Calculated properties

Ga2ScInO6 in R3, neutral In vacancy, 40-atom cell | DFT (PBEsol) | average outward breathing displacement of the defect's nearest neighbours 0.141 Å | max. displacement of host atoms 0.178 Å
ordered PbBr₀.₅I₁.₅ in No. 156, neutral Pb vacancy (V_Pb) (next to 3 Br and 3 I), 24-atom cell | PBE+D3(BJ) | average outward breathing displacement of the defect's nearest neighbours -0.011 Å | max. displacement of host atoms 0.225 Å
ordered CdS₀.₇₅Se₀.₂₅ in No. 156, neutral antisite Se on the S sublattice (Se_S) (site 2 of 3), 32-atom cell | DFT (PBEsol) | average outward breathing displacement of the defect's nearest neighbours 0.079 Å | max. displacement of host atoms 0.104 Å
PdSe₂ in No. 61, neutral Se vacancy (V_Se), 24-atom cell | r2SCAN+rVV10 | average outward breathing displacement of the defect's nearest neighbours -0.001 Å | max. displacement of host atoms 0.143 Å
Li₃Pb in No. 225, neutral Li vacancy (V_Li) (next to 8 Li), 32-atom cell | r2SCAN meta-GGA | average outward breathing displacement of the defect's nearest neighbours -0.139 Å | max. displacement of host atoms 0.139 Å
FeSi-type RuSi in P213, neutral Ru vacancy, 32-atom cell | DFT-LDA | average outward breathing displacement of the defect's nearest neighbours -0.065 Å | max. displacement of host atoms 0.163 Å
ordered CdS₀.₂₅Se₀.₇₅ in No. 8, neutral Cd vacancy (V_Cd) (site 1 of 4), 32-atom cell | DFT (PBEsol) | average outward breathing displacement of the defect's nearest neighbours -0.147 Å | max. displacement of host atoms 0.163 Å
SnGe2Sb6S3Te9 in Cm, neutral Te-on-Sb antisite (site 2 of 4), 42-atom cell | r2SCAN+rVV10 | average outward breathing displacement of the defect's nearest neighbours 0.063 Å | max. displacement of host atoms 0.303 Å
rhombohedral GeTe, neutral antisite Ge on the Te sublattice (Ge_Te), under -1.5% of biaxial strain in the (0001) plane, 32-atom cell | DFT (PBEsol) | average outward breathing displacement of the defect's nearest neighbours -0.208 Å | max. displacement of host atoms 0.307 Å
MnSe in No. 164, neutral Se vacancy (V_Se), 36-atom cell | DFT (PBEsol) | average outward breathing displacement of the defect's nearest neighbours -0.362 Å | max. displacement of host atoms 1.314 Å
Ba₃Hf₂TiO₉ in No. 164, neutral Ba vacancy (V_Ba) (site 1 of 2), 30-atom cell | DFT (PBEsol) | average outward breathing displacement of the defect's nearest neighbours 0.033 Å | max. displacement of host atoms 0.098 Å
SnSi5C6 in Cm, neutral Si vacancy (site 1 of 5), 36-atom cell | r2SCAN meta-GGA | average outward breathing displacement of the defect's nearest neighbours -0.007 Å | max. displacement of host atoms 0.600 Å
ZnWO₄ in No. 13, neutral W vacancy (V_W), 24-atom cell | DFT (PBEsol) | average outward breathing displacement of the defect's nearest neighbours 0.188 Å | max. displacement of host atoms 0.385 Å
SnPtS₄ in No. 156, neutral antisite S on the Pt sublattice (S_Pt), 24-atom cell | rev-vdW-DF2 | average outward breathing displacement of the defect's nearest neighbours 0.083 Å | max. displacement of host atoms 0.111 Å
FeCo₂Ni in No. 156, neutral Co vacancy (V_Co) (next to 9 Co and 3 Fe), 36-atom cell | r2SCAN meta-GGA | average outward breathing displacement of the defect's nearest neighbours -0.027 Å | max. displacement of host atoms 0.053 Å
Nb₇MoN₈ in No. 25, neutral Nb vacancy (V_Nb) (site 2 of 5), 32-atom cell | r2SCAN meta-GGA | average outward breathing displacement of the defect's nearest neighbours 0.045 Å | max. displacement of host atoms 0.075 Å